Simulation summary

Calculations on the (111) surface of Sc4ZrAu5 in P4/m with r2SCAN yield a surface energy of 1.43 J/m2.

Calculations on triclinic Ba4La4AlTi7O21N3(1-10) surface in P1 with r2SCAN yield a surface energy of 1.08 J/m2.

Calculations on the (111) surface of Cr3SiB4 in Pmmm with r2SCAN yield a surface energy of 1.95 J/m2.

With r2SCAN+rVV10, we obtain for orthorhombic K4Pd2PoSe2S(010) surface in Pmm2 a surface energy of 0.70 J/m2.

Calculations on cubic Ba3Sc2Ir2O12(100) surface in Pn-3m with r2SCAN yield a surface energy of 1.17 J/m2.

Calculations on the (10-10) surface of HfS in P63/mmc with r2SCAN (remark: perhaps lowered by a distortion) yield a surface energy of 0.97 J/m2.

Calculations on the (110) surface of Ag3PO4 in P-43n with r2SCAN yield a surface energy of 0.46 J/m2.

With r2SCAN, we obtain for Suzuki-type Li6MgBr8(110) surface in Fm-3m a surface energy of 0.26 J/m2.